Calculated properties

When the fcc copper Σ9 (221)[11̄0] symmetric tilt grain boundary (laterally clamped tension normal to the boundary at 0 K, bicrystal with 80 sites, least width 5.1 Å, boundary spacing 12 Å, 450 eV energy cutoff, clean bicrystal length as gauge length, tension counted positive) is calculated with r2SCAN, the normal stress under 0% tensile strain is -0.2 GPa, the normal stress under 3% tensile strain is 5.7 GPa, the normal stress under 6% tensile strain is 10.1 GPa, the normal stress under 9% tensile strain is 13.5 GPa, the normal stress under 10.5% tensile strain is 14.8 GPa and the normal stress under 11.25% tensile strain is 15.4 GPa.